DFT results

Compound; Space group; Theory; Formation energy per atom [eV per atom]
tetragonal Bi2IrSc4; I4/mcm, no. 140; r2SCAN; -0.88